{"compound": "N_O defect in a-Ga-Zn-O (Ga/Zn = 5/1)", "system": "site: O, original bonds: O–Ga 1.81 Å, O–Ga 1.84 Å, O–Zn 2.08 Å", "method": "HISS", "remark": "a learned potential made the glass; not checked against measurements, and a related check on crystals missed; a single hole may be bound too weakly; one site in one model", "effective correlation energy U [eV]": 0.60}